Calculated properties

| crystal | symmetry | expt. | method | calculated least direct gap [eV] | density [g/cm³] | energy above competing phases [meV/atom] |
|---|---|---|---|---|---|---|
| rhombohedral CaZrO3 | R3c, No. 161 | CaZrO3 (perovskite type, Pnma): density = 4.621 g/cm³ (X-ray cell volume) | DFT-HSE06 | 6.20 | 4.52 | 9 |